Simulation summary

interstitial H atom beneath the Mo(111) surface, areal hydrogen concentration 1.9 nm⁻², lowest-energy configuration with the atom in the first 2.15 Å below the surface; RPBE on rescaled rev-vdW-DF2 geometries (remark: the same calculation in rev-vdW-DF2 missed its lab check on pure metals); hydrogen absorption energy E_abs referenced to gas-phase 1/2 H2 (negative values are exothermic) 0.62 eV; ΔE vs. H(ads) 1.10 eV
zircon-type hafnium silicate, point defect La(Hf), charge +1, spin 1, about C1 symmetry, nucleus: O with 1 Si at 1.65 Å and 1 Hf at 2.09 Å, with the most spin, mean of 2 alike; HSE06 (remark: the defect's images may have set the spin's place); Fermi contact hyperfine coupling a_iso of ¹⁷O -28.1 MHz; anisotropic part b of the ¹⁷O hyperfine interaction (A∥ = a_iso + 2b) -45.9 MHz; ¹⁷O CQ -9.30 MHz; ηQ 0.79; site spin magnetisation (Voronoi-cell integration) 0.561 electrons; s-orbital spin population in the atom's PAW sphere 0.011 electrons
unpassivated CaO(100) surface, reaction CaCl2* + NH3(g) → CaCl2(NH3)* at a top Ca atom (originally bonded to 5 O), periodic surface cell, 1.37 nm² in area; RPBE//r2SCAN+rVV10 (remark: not checked against measurements; a state may be metastable); ligand uptake energy (negative = exothermic) 0.04 eV
alpha-quartz silica (P3221, No. 154), (Hf(Si) + N(O)) complex, charge +1, spin 1, about C1 symmetry, nucleus: O with 1 Si at 1.61 Å and 1 Hf at 1.88 Å, 2.86 Å from the atom with the most spin; HSE06; Fermi contact hyperfine coupling a_iso of ¹⁷O -1.87 MHz; anisotropic part b of the ¹⁷O hyperfine interaction (A∥ = a_iso + 2b) -1.58 MHz; ¹⁷O CQ -2.67 MHz; ηQ 0.44; site spin magnetisation (Voronoi-cell integration) 0.017 electrons; s-orbital spin population in the atom's PAW sphere 0.001 electrons
amorphous HfO2 between TaN(001) electrodes with 4.8 more O per nm², Ta atom (bonded to 5 N at 2.21 to 2.26 Å and 1 Ta at 2.87 Å; 3.0 Å from the defect's centre; 2.1 Å into the electrode from the electrode's outer plane) at O on N's site (0.9 Å outside the electrode's outer plane) in a stack; r2SCAN ΔSCF (remark: atoms' shifts narrowly missed their lab check; one small model of the interface; the stack has a lower, rebuilt form); Ta 4f binding energy relative to gas-phase TaF5 (solid referenced to the Fermi level, gas to the vacuum level) -12.14 eV; Ta 4f binding energy shift with respect to the average peak position within the electrode without the defect -0.28 eV
Lu-doped polar orthorhombic HfO2 (Pca2₁) with Lu on 6.25% of cation sites and charge-compensating vacancies on 1.56% of O sites, film constrained in plane to the (001) net of the polar phase, biaxially strained by 0%, own lowest-energy orientation, alloy modeled by one Hf30Lu2O63 SQS; r2SCAN (remark: not checked against measurements); min(apc, bpc, cpc) 5.041 Å; intermediate-length cell edge in the pseudocubic setting 5.083 Å; longest pseudocubic axis 5.255 Å
GaP (F-43m) with Se on 3.12% of the P sites (7.7×10²⁰ cm⁻³), periodic array of neutral dopants, at the undoped r2SCAN lattice, no spin-orbit coupling; r2SCAN (remark: not checked against measurements); doped-to-undoped band velocity ratio at the Fermi surface, corrected for supercell band folding 1.01; unfolded-band spectral weight at kF 84 %; Se-projected weight of the band at EF 3.0 %; projected weight of the undoped band on the atom to be replaced, at the Fermi surface 1.2 %
amorphous oxide of In and Ga in the atomic ratio 3:1, In atom (bonded to 6 O; 2.93 Å from the defect) at interstitial H (charge +1; as a hydroxyl; nearest metals In at 2.4 Å, In at 2.6 Å, In at 2.6 Å, In at 2.8 Å and In at 2.9 Å); LAK on r2SCAN geometries (remark: such values missed their lab check, which had only other elements; a learned potential made the glass); C_Q(¹¹⁵In) -129 MHz
O vacancy near the Al2O3/In-terminated InP(001) interface, 5.8 Å into the amorphous Al2O3 from interface 1, the upper cation-terminated (001) face of InP against Al2O3, at a site bonded to 3 Al; HSE06 (remark: one site in one model; one charge is only metastable; a nearby site is lower; a lower state of another sort isn't counted; not converged with the cell's size; a lower structure may be missing; this method missed its lab check); Fermi level position above the InP VBM where the stable charge state changes between +2 and +1 2.48 eV; thermodynamic transition level (+2/+1), energy below the conduction band edge of InP -1.16 eV; thermodynamic transition level ε(+2/+1) relative to the valence band maximum of amorphous Al2O3 3.93 eV; conduction band minimum of amorphous Al2O3 minus the (+2/+1) charge transition level 1.51 eV; Fermi level position above the InP VBM where the stable charge state changes between +2 and 0 2.19 eV; thermodynamic transition level (+2/0), energy below the conduction band edge of InP -0.87 eV
lone Au adatom on stepped Co(0001) at the B step (triangular microfacet); transition-state theory on RPBE (remark: the same calculation in r2SCAN+rVV10 missed its lab check on barriers); periphery-diffusion hopping rate per path along the foot of the step at 25 °C 1.2e+06 s⁻¹; periphery-diffusion hopping rate per path along the foot of the step at 100 °C 1.9e+07 s⁻¹; periphery-diffusion hopping rate per path along the foot of the step at 250 °C 4.5e+08 s⁻¹; periphery-diffusion hopping rate per path along the foot of the step at 400 °C 2.5e+09 s⁻¹
N_O in amorphous In-Ga-Zn-O (In:Ga:Zn = 1:1:4), oxygen site, original nearest neighbors: Ga 1.83 Å, Zn 1.98 Å, In 2.05 Å; HSE06 (remark: a learned potential made the glass; not checked against measurements, and a related check on crystals missed; a single hole may be bound too weakly; one site in one model; includes a lasting rearrangement of the glass); E_CBM - E(+1/0) 0.15 eV; E(+1/0) - E_VBM 2.12 eV
Si(100)-2×1 surface with one OH and one H per dimer and all OH groups aligned on one side of the row, reaction O-H* + Si2Cl6 → O-Si(SiCl3)Cl2* + HCl (first ligand exchange; SiCl3 = trichlorosilyl), simulation box cross-sectional area: 1.18 nm2; transition-state theory on HSE06-D3(BJ)//r2SCAN+rVV10 with a ωB97M-V cluster correction (remark: r2SCAN+rVV10 missed its lab check on barriers; a higher saddle may lie on the way; a lower path may exist); base-10 log of the elementary-step rate constant, in s⁻¹, from the adsorbed initial state at 300 °C 7.5; base-10 log of the elementary-step rate constant, in s⁻¹, from the adsorbed initial state at 400 °C 8.2
bare GaN(10-10), band of the antisymmetric N-C stretch of CH3 bonded to N (mixed with the rock of CH3 bonded to N; the higher in wavenumber of 2 such; 2 modes per cell) at the reacting site after the step Hf(NMe2)4 → Hf(NMe2)3* + NMe2*, 1.0 nm² cell; rev-vdW-DF2 (remark: not checked against measurements; the product may have lower forms); out-of-plane IR intensity per cell 0.5 km/mol
defect complex of C_O and F near the interface of amorphous HfO2 on amorphous InGaZnO4, a-InGaZnO4 side of interface 1, d = 0.9 Å; r2SCAN (remark: one site in one model; includes a wider rearrangement of the stack; its depth differs with its charge; an unsure charge correction; not checked against measurements); energy change on passivation, atoms exchanged with F2 molecules, Fermi level at midgap of amorphous InGaZnO4 (negative if exothermic) -4.44 eV; ΔE_pass for HF → passivated defect + 1/2 H2, EF at midgap of a-InGaZnO4 (negative = exothermic) -1.62 eV
Si2N2O (disilicon dinitride oxide) (Cmc21, No. 36), point defect F(O), spin-polarized, total moment 0 μB at charge state +1 and 1 μB at charge state 0; DD-r2SCAN + one-dimensional multiphonon theory with HSE06 coupling (remark: one charge is never the lowest (negative U); one vibration describes it poorly; from an extrapolated curve; other routes probably dominate; near or past the s-wave limit, so it only shows fast capture; such values missed their lab check badly, and real capture can be far faster); direct multiphonon electron capture cross-section at room temperature, charge state +1 4e-13 cm²
rutile germanium dioxide, point defect Cd(Ge), spin-polarized, total moment 1 μB at charge state -1 and 0 μB at charge state -2; HISS; total mass-weighted distortion ΔQ (-1/-2) 1.01 amu^½ Å; maximum ionic displacement between the -1 and -2 charge states 0.07 Å
interstitial oxygen just below the silicon-terminated (011) surface of PtSi, axes b < a < c, 1.3 O atoms/nm², most stable site up to 2.37 Å deep; RPBE on rescaled rev-vdW-DF2 geometries (remark: the same calculation in rev-vdW-DF2 missed its lab check on pure metals; metastable, as a structure with a displaced host atom lies lower); absorption energy (O referenced to gas-phase H2O − H2, negative = exothermic) 1.56 eV
amorphous oxide of Ga and Zn in the atomic ratio 1:5, Zn atom (bonded to 4 O at 1.96 to 2.06 Å) (the 3rd highest in coupling of 3 such), quenched sample no. 4, free of defects; HSE06 on r2SCAN geometries (remark: such values missed their lab check; a learned potential made the glass); nuclear quadrupole coupling constant C_Q of ⁶⁷Zn 12.9 MHz
Rh (rhodium) (Fm-3m, No. 225), atomic hydrogen adsorbed on the (111) surface, H in a mid-terrace hcp site on unreconstructed vicinal (332), coordinated to 3 terrace Rh, close-packed B-type steps (triangular microfacet), terrace width 12.3 Å, one H per 8.0 Å of step; RPBE on rescaled PBEsol geometries (remark: not checked against measurements); ΔE vs. lowest-energy terrace site 0.02 eV
one H atom captured in an O vacancy in a-InGaZnO_x (In:Ga:Zn = 4:2:3); r2SCAN (remark: a learned potential made the glass; not checked against measurements; in r2SCAN it would probably ionise first at some sites); site-to-site standard deviation of the lowest H hopping barrier, metal-to-metal hops, q = +1 0.48 eV
amorphous In-Ga-Zn oxide (In:Ga:Zn = 3:1:1), In atom (neighbours O at 2.07, 2.07, 2.11, 2.19 and 2.22 Å; nearest metal Zn at 3.06 Å; 2.64 Å from the defect) at interstitial H (charge +1; as a hydroxyl; nearest metals In at 2.6 Å, Ga at 2.7 Å, In at 2.7 Å, In at 2.8 Å and In at 2.8 Å); LAK on r2SCAN geometries (remark: such values missed their lab check, which had only other elements; a learned potential made the glass); C_Q(¹¹⁵In) -178 MHz; asymmetry parameter η of the electric field gradient tensor 0.22
amorphous In-Ga-Zn oxide (In:Ga:Zn = 3:2:1), O atom (bonded to 3 In, 1 Ga and 1 Zn; 3.67 Å from the defect) at interstitial H (charge -1; as H on metal; nearest metals In at 1.8 Å, In at 2.2 Å, Zn at 2.8 Å, In at 3.2 Å and Ga at 3.4 Å); HSE06 on r2SCAN geometries (remark: such values missed their lab check; a learned potential made the glass; usually not the lowest form at this charge); electric quadrupole coupling constant C_Q of the O-17 nucleus -2.83 MHz
reaction Ni(PF3)4* → Ni(PF3)3* + PF3* on Ni/Si-terminated NiSi(111) precovered with 1.9 PF3 per nm², slab area 1.54 × 10⁻¹⁴ cm² per cell; optB88-vdW//rev-vdW-DF2 (remark: the same calculation in rev-vdW-DF2 missed its lab check on clean surfaces' barriers); transition-state energy relative to the adsorbed reactant 1.03 eV; transition-state energy referenced to the vapour-phase reactant 0.06 eV
the reaction SiH2I2* → SiHI2* + H* on Si/Ti-terminated C54-TiSi2(131) (axes a < b < c); harmonic transition-state theory on rev-vdW-DF2 (remark: this method missed its lab check on barriers; it probably has a faster way to split); log10(k_rev/s⁻¹) at 300 °C, per site at unit coverages 5.8; log10 of the reactive sticking probability at 300 °C 0.0